First-principles data

hydrolysis of the Si–O bond in the SiO2 cluster model Si(OH)2F-OSi(OH)3 by H2O in aqueous solution, 4 further explicit waters, in pure water, an alternative to the lowest path found, associative path
functional: r2SCAN-D4/SMD//B3LYP-D4
remark: this method missed its lab check
Gibbs free energy barrier at 25 °C (largest rise from the reactants or any preceding minimum): 49.5 kJ/mol

adsorbed rhenium cluster of 4 atoms on single-layer MoS2, unreacted with the surface
functional: DFT-PBEsol
remark: the same calculation in r2SCAN+rVV10 missed its lab check; rests on an intact structure that is metastable against reacting with the surface
energy of the heaped or upright form relative to the flat-lying form: -1.67 eV

amorphous multicomponent oxide with In, Ga and Zn cations in a mole ratio of 3:1:2, Ga atom (bonded to 4 O; 3.65 Å from the defect) at an O vacancy holding two H (charge 0; as two H on metals; the missing O was bonded to 1 In and 2 Zn; nearest metals Zn at 2.0 Å, In at 2.0 Å, Zn at 2.3 Å, In at 3.2 Å and Ga at 3.5 Å)
functional: DFT (r2SCAN)
remark: not checked against measurements; a learned potential made the glass; with the core hole its sign may differ
initial-state Ga 1s core-level shift (CLS) from the mean Ga binding energy in the defect-free film: 0.06 eV
initial-state Ga 1s core-level binding energy shift relative to the same atom in the defect-free structure: -0.06 eV

gaseous CF3CH2OCF2CHF2, name: 1,1,2,2-tetrafluoroethyl 2,2,2-trifluoroethyl ether
functional: G0W0@ωB97X-D3(BJ)//ωB97X-D3(BJ)
binding energy of occupied level 7 counted down from the HOMO, degenerate levels counted once: 16.3 eV
binding energy of occupied level 8 counted down from the HOMO, degenerate levels counted once: 17.1 eV
binding energy of occupied level 9 counted down from the HOMO, degenerate levels counted once: 17.4 eV
binding energy of occupied level 10 counted down from the HOMO, degenerate levels counted once: 17.7 eV
binding energy of occupied level 11 counted down from the HOMO, degenerate levels counted once: 19.3 eV
binding energy of occupied level 12 counted down from the HOMO, degenerate levels counted once: 19.5 eV

WC in P-6m2, Zn on W's site
functional: optB86b-vdW on r2SCAN geometries
remark: not checked against measurements
solution energy of Zn relative to bulk Zn and bulk W: 4.79 eV

(111)-oriented silicon in which every top surface atom carries one H atom, etch step (*Si)3Si(OCH3) + HF(g) → (*Si)2SiF(OCH3) + *SiH (HF breaking the Si-Si back bond), 1.15 nm² cell
functional: HSE06-D3(BJ)//r2SCAN+rVV10 with a ωB97M-V cluster correction
remark: r2SCAN+rVV10 missed its lab check on barriers
activation energy Ea with respect to the adsorbed reactant state: 2.14 eV
transition-state energy relative to the separated reactants: 1.75 eV
Ea (reverse): 2.32 eV

amorphous ternary oxide containing indium and gallium in a mole ratio of 1 to 1, O atom (bonded to 2 In and 2 Ga; 3.71 Å from the defect) at an O vacancy holding one H (charge -1; as H on metal; the missing O was bonded to 3 In and 1 Ga; nearest metals In at 1.6 Å, Ga at 1.7 Å, In at 2.4 Å, In at 2.4 Å and Ga at 3.6 Å)
functional: DFT (r2SCAN)
remark: such values missed their lab check; a learned potential made the glass; metals trap two of the electrons, and in HSE06 such forms are almost never as stable as charge +1
¹⁷O quadrupolar coupling constant C_Q: 3.31 MHz
EFG asymmetry parameter η: 0.07

OH-terminated α-cristobalite SiO2(101) bearing 4.9 single Si–OH groups per square nanometer, N atom (in H3N2Ni; bonded to 2 H, N and Ni) of the adsorbed product of the step O-Ni(acac)* + N2H4 → O-Ni(NHNH2)* + Hacac (earlier: Ni(acac)2 binds at O-H and loses acac as Hacac), coverage 0.61 per nm²
functional: PBEsol ΔSCF on r2SCAN+rVV10 geometries
remark: its lab check passed, but had no case like this; the product may have lower forms
N 1s binding energy (referenced to the vacuum level of the adsorbate-free surface, calibrated to one measured line): 408.01 eV

adsorbed Ag monomer on Ir(111) stretched biaxially by 3%
functional: transition-state theory on r2SCAN+rVV10
remark: not checked against measurements; the program warned about an electronic state
site-to-site jump frequency per path along the easiest direction at 25 °C: 1.1e+10 s⁻¹
site-to-site jump frequency per path along the easiest direction at 100 °C: 2.9e+10 s⁻¹

Mo_Si defect near the amorphous SiO2/1L MoS2 interface, 4.2 Å into the amorphous SiO2 from interface 2, at a site bonded to 4 O
functional: HSE06+D3(BJ)
remark: one site in one model
net spin magnetic moment in charge state 0: 2 μB
shortest bond length of the Mo atom, to O, charge state 0: 1.867 Å
atomic charge of Mo in the intrinsic atomic orbital basis, charge state 0: 1.68 e
maximum Hirshfeld spin moment on a single atom (Mo), charge state 0: 1.57 μB

gaseous GeH(OH), name: hydrido(hydroxo)germanium
functional: binary-encounter-Bethe (BEB) theory on G0W0 levels//ωB97X-D3(BJ)
remark: not checked against measurements
total ionisation cross section σ_ion for 70 eV electrons: 6.11 Å²
total ionisation cross section σ_ion for 100 eV electrons: 5.85 Å²
total ionisation cross section σ_ion for 200 eV electrons: 4.57 Å²
total ionisation cross section σ_ion for 500 eV electrons: 2.65 Å²
total ionisation cross section σ_ion for 1000 eV electrons: 1.60 Å²

hydrogen-terminated Si(001)-2×1 surface with an in-plane strain of −3.0%, neutral Al atom on Si's site, 2.22 nm² cell
functional: HSE06-D3(BJ)//r2SCAN+rVV10
remark: its electronic state is in doubt; its k-points omit Γ, so the gap may be too wide
calculated gap of the thin slab with its surface states (with Al in the fourth atomic layer (under a dimer row)): 0.21 eV
highest occupied level of the slab (with Al in the fourth atomic layer (under a dimer row), relative to vacuum): -5.06 eV
lowest unoccupied level of the slab (with Al in the fourth atomic layer (under a dimer row), relative to vacuum): -4.85 eV
calculated band gap of the slab with surface states, Al at the sixth atomic layer: 0.17 eV
highest occupied level of the slab (with Al in the sixth atomic layer, relative to vacuum): -4.98 eV
lowest unoccupied level of the slab (with Al in the sixth atomic layer, relative to vacuum): -4.81 eV